Q: What does B3LYP-D4/C-PCM with 12 explicit outer waters give for aqueous [Ta(C10H12N2O8)(OH)(H2O)] (square antiprismatic, singlet, ligand bound by 2 amine N and 4 carboxyl O; ligand, in any protonation state: ethylenediaminetetraacetate)?
A: The mean Ta–O_carboxyl distance is 2.071 Å, the mean coordination bond length ⟨Ta–N(amine)⟩ is 2.447 Å, the average Ta–OH bond length is 1.965 Å, the d_avg(Ta–OH₂) is 2.162 Å, the hydrogen-bond number NHB (donor: solute, acceptor: outer waters) is 3 and the H-bond count with outer waters (solute as acceptor) is 7.